First-principles data

crystal  symmetry  case  theory  remark  result
OsHBr2Cl4  C2/m  -  LDA  doubtful  volume 20 Å³ per atom
Ti2VIr  Fm-3m  -  MACE-MPA-0 (machine-learned potential)  -  volume 15 Å³ per atom
alpha-gallium dibromide  -  (001) surface plane, 15.0 Å thick film  HSE06  -  computed smallest direct gap 4.189 eV
B20 PtAl  P2_13, No. 198  Ni substitutional on Pt, 1 out of 32  vdW-DF-cx  doubtful  density of states within about 0.4 eV of the Fermi level 0.204 states/eV per atom
La2Au3AgAl4  P-4m2  neutral Au-on-Al antisite (site 2 of 3), 30-atom cell, from the pure elements  HSE06  doubtful: it includes the strain energy of another functional's geometry  formation energy 1.0 eV
WCo  R-3m, No. 166  (10-10) surface plane, 4.6 Å thick film  HSE06  -  computed band gap 0.0 eV
chalcopyrite magnesium germanium phosphide  -  Pt substitutional on Ge, 1 out of 8  HSE06  doubtful: it includes the strain energy of another functional's geometry  substitution energy 1.6 eV
Hf2ZrS4Se2  C2, No. 5  -  r2SCAN  -  hole mass (harmonic mean over directions) 0.366 m_e
Ti4AlGeN2  P-6m2, No. 187  -  HSE06  -  computed band gap 0.0 eV
TiRh2Al  I4/mmm, No. 139  (100) surface plane, 8.2 Å thick film  HISS  -  work function 4.4 eV
MgCdSSe  P4/mmm  (110) surface, 8.2 Å film  PBEsol  -  work function 4.9 eV
Ti6In2N  P-3m1, No. 164  (10-10) surface plane, 10.2 Å thick film  PBEsol  -  density of states within about 0.2 eV of the Fermi level 1.419 states/eV per atom